Simulation summary

According to optB88-vdW//r²SCAN+rVV10, Mo(CO)6 adsorbed on clean amorphous HfO₂ (in-plane cell area 1.19 nm²) (remark: not checked against measurements; one patch of a glass that a learned potential made) has an adsorption energy of the intact molecule, negative when bound of -1.09 eV.